First-principles data

Within DFT-r2SCAN, Sn substituting for Ta in AgTaF6 (P42/mcm) (1 in 4) is found to have a lattice constant a of 4.971 Å, a lattice constant c of 9.206 Å, a mean distance from the doped site to its 6 nearest neighbours of 1.991 Å and a change in volume per atom of -2.915 %.
SnAg₂SeTe₂ (Cmc2₁, #36) was studied in DFT-HSE06, where its lattice constant a equals 13.60 Å, its lattice constant b equals 7.734 Å, its lattice constant c equals 7.270 Å, its density equals 5.808 g/cm³, its mean distance to the nearest neighbour equals 2.687 Å and its shortest distance between two atoms equals 2.625 Å.